rhombohedral Ag<sub>3</sub>Ti<sub>3</sub>S<sub>8</sub> (R-3m, rhombohedral), Ti<sub>i</sub><sup>0</sup>, 28-atom cell, from the pure elements; PBEsol (remark: doubtful: the cells may differ in a second way, such as a distortion that only some of them made, so their differences needn't come from the stated change); defect formation enthalpy ΔH<sub>f</sub> -2.98 eV
rhombohedral NiIrSr<sub>2</sub> (R3m, rhombohedral), v<sub>Sr</sub><sup>0</sup> (site 2 of 2), 28-atom cell, from the pure elements; PBEsol; defect formation enthalpy ΔH<sub>f</sub> 2.99 eV
AlHf<sub>2</sub>N MAX phase, N<sub>i</sub><sup>0</sup>, 32-atom cell, from the pure elements; PBEsol; defect formation enthalpy ΔH<sub>f</sub> -0.77 eV
cubic Ga<sub>12</sub>FeY<sub>4</sub> (Im-3m, cubic), v<sub>Y</sub><sup>0</sup>, 34-atom cell, from the pure elements; r²SCAN (remark: doubtful); defect formation enthalpy ΔH<sub>f</sub> 3.32 eV